AlH(CH$_{3}$)Br* dissociation to AlHBr* + CH$_{3}$* on Al$_{3}$Ti(110)-Al / r2SCAN+rVV10//rev-vdW-DF2 (remark: the same calculation in rev-vdW-DF2 missed its lab check; the saddle is mainly another motion than the bond's breaking) / energy barrier for the surface reaction from the adsorbed initial state 0.50 eV / apparent activation energy relative to the gas-phase reactant -1.52 eV
elementary step *MoCl → *Mo + *Cl on Mo(110) / optB88-vdW//rev-vdW-DF2 (remark: this method puts whole depositions too far uphill) / energy of reaction with all species adsorbed separately -0.28 eV